formula & case & method & remark & unrelaxed binding energy of HfF4 (cost of removal as a neutral unit, all atoms fixed) [eV] \\
\hline
rearranged form of amorphous HfO2 with F, then modified (O replaced by 2 F: 2.5 per nm²) & recoil ejection of HfF4 from the surface, kick along the outward normal to the group HfF4 as a whole with ligands that it shared with its neighbours, which has 1 Hf-F, 1 Hf-O and 3 F-Hf bonds to the surface and whose Hf lies 1.86 Å below the highest atom, 1.19 nm² cell at 0 K & RPBE on r2SCAN geometries & not checked against measurements; a learned potential made the glass & 8.93 \\